First-principles data

amorphous In-Ga-Zn-O (In:Ga:Zn = 10:1:1), O atom (bonded to 4 In; 3.87 Å from the defect) at an O vacancy (charge 0; the missing O was bonded to 2 In and 1 Ga; nearest metals In at 1.7 Å, In at 1.8 Å, Ga at 2.2 Å, In at 3.6 Å and Zn at 3.8 Å) / LAK on r²SCAN geometries (remark: such values missed their lab check; a learned potential made the glass; it may ionize in a larger cell) / quadrupole coupling C_Q of ¹⁷O: 1.42 MHz
two-step thermal ALD of IrSi on the Si termination of IrSi(011) (axis convention b < a < c) with the Ir(acac)3 half-cycle followed by the SiH2Cl2 half-cycle, doses: 10 Pa for 2 s then 100 Pa for 10 s, with 5 s purges, acac: acetylacetonate / a mean-field microkinetic model on optB88-vdW//rev-vdW-DF2 (worse than guessing on published processes) (remark: this model missed its lab check; growth from the precursor alone may be false; the model has no sink for the precursor's carbon, so any that stays limits growth; some by-products' volatility is assumed; unlimited, CVD-like growth from an endless supply of gas, with solid SiO2 favoured; the amount may depend on the film's assumed reach) / net Ir growth per cycle (400 °C): 6.6 atoms/nm² / net Si growth per cycle (400 °C): 8.7 atoms/nm²
transition state of the gas-phase reaction HfCp2Cl2 + cyclo[NHSiH2NHSiH2] → Hf(cyclo[NSiH2NHSiH2])Cp2Cl + HCl, singlet path; second reactant: a molecular model of a silazane ring of two Si; surface modeled: silicon nitride / ωB97X-D3(BJ) / Hf-Cl distance (breaking bond): 3.84 Å / Hf-Cl Mayer bond order (breaking bond): 0.16 / H-N distance (breaking bond): 1.40 Å / H-N Mayer bond order (breaking bond): 0.25 / Hf-N distance (forming bond): 2.14 Å / Hf-N Mayer bond order (forming bond): 0.75
interstitial H in amorphous In-Ga-Zn oxide (In:Ga:Zn = 2:3:1), charge -1, as a hydroxyl whose O is bonded to Ga at 1.90 Å, In at 2.24 Å, In at 2.57 Å, with the next O 1.85 Å from H / r2SCAN (remark: a learned potential made the glass; this method's wavenumbers just missed their lab check) / harmonic O-H stretch wavenumber: 3285 cm-1 / O-H bond length: 0.989 Å / Bader charge of H: 0.63 e
LaCl2⁺ + H dissociation pathway of isolated LaHCl2⁺ / ωB97M-V//ωB97X-D3(BJ) (remark: not checked against measurements) / dissociation energy at 0 K: 0.05 eV
CsCl-type LiAg / RPBE (remark: not checked against measurements) / ballistic conductance per area (across the (001) plane): 0.707 ×10¹⁵ S/m² / ballistic conductance per area (across the (110) plane): 0.684 ×10¹⁵ S/m² / ballistic conductance per area (across the (111) plane): 0.733 ×10¹⁵ S/m² / ballistic conductance per area (mean over all planes): 0.707 ×10¹⁵ S/m²
vapor-phase conversion of WCl5 and SiCl3 into WCl4 and SiCl4 by an abstraction mechanism / collision theory for hard spheres 5 Å across (remark: not checked against measurements; no saddle was found, and the real rate may be far lower) / log10 of an upper bound on the rate constant in cm³ molecule⁻¹ s⁻¹ (100 °C, high-pressure limit): -9.7 / log10 of an upper bound on the rate constant in cm³ molecule⁻¹ s⁻¹ (200 °C, high-pressure limit): -9.6 / log10 of an upper bound on the rate constant in cm³ molecule⁻¹ s⁻¹ (300 °C, high-pressure limit): -9.6 / log10 of an upper bound on the rate constant in cm³ molecule⁻¹ s⁻¹ (400 °C, high-pressure limit): -9.5
Si substituting for Co at the coincidence interface of Si-terminated CoSi2(111) with bcc Ta(110), substituting for Co 1.5 Å from the interface plane, one antisite atom per 1.22 nm², matched at 5:8 surface cells, rotated by 24.7°, Ta strained by 0.5% and -1.5% / r2SCAN (remark: not checked against measurements; an idealized interface, with no sites tried inside the Ta) / segregation energy from a substitutional site in bulk CoSi2 (negative if bound): 0.27 eV